Computed values

SbTe in Fm-3m was studied in r²SCAN+rVV10, from the Fermi surface, where its ⟨ħω_p⟩ equals 10.52 eV.

WRe3C2 in P-6m2 was studied in r²SCAN, from the Fermi surface, where its ⟨ħω_p⟩ equals 3.99 eV.

La2YCu2O4Se2 in I4/mmm was studied in r²SCAN, from the Fermi surface, where its ⟨ħω_p⟩ equals 1.76 eV.

Ta5AlGe2 in I4/mcm was studied in r²SCAN, from the Fermi surface, where its ⟨ħω_p⟩ equals 2.37 eV.

ZrTi in Pmma was studied in PBEsol, from the Fermi surface, where its ⟨ħω_p⟩ equals 3.81 eV.

Within r²SCAN, from the Fermi surface, LiAlB4 in P6/mmm is found to have a ⟨ħω_p⟩ of 6.62 eV.

Within r²SCAN, from the Fermi surface, Tb3ZrS6 in Pnnm is found to have a ⟨ħω_p⟩ of 1.90 eV.

Within r²SCAN, from the Fermi surface, Ta4O7F5 in C2/m is found to have a ⟨ħω_p⟩ of 2.63 eV.

W3O6(P2O7) in Amm2 was studied in r²SCAN+rVV10, from the Fermi surface, where its ⟨ħω_p⟩ equals 2.69 eV.

Within r²SCAN, from the Fermi surface, Ba4Ir6O19 in I23 is found to have a ⟨ħω_p⟩ of 0.91 eV.

Within r²SCAN, from the Fermi surface, RbBiInF6 in F-43m is found to have a ⟨ħω_p⟩ of 2.41 eV.

Ba2MgTaO6 in Fm-3m was studied in r²SCAN, from the Fermi surface, where its ⟨ħω_p⟩ equals 1.81 eV.

YBeSi2 in Cmcm was studied in r²SCAN+rVV10, from the Fermi surface, where its ⟨ħω_p⟩ equals 5.12 eV.

Within r²SCAN+rVV10, from the Fermi surface, LiPtIn2 in Fm-3m is found to have a ⟨ħω_p⟩ of 7.39 eV.

Bi2Sb in Pmma was studied in r²SCAN+rVV10, from the Fermi surface, where its ⟨ħω_p⟩ equals 5.95 eV.

Within r²SCAN, from the Fermi surface, NdNiSb2 in P4/nmm is found to have a ⟨ħω_p⟩ of 3.72 eV.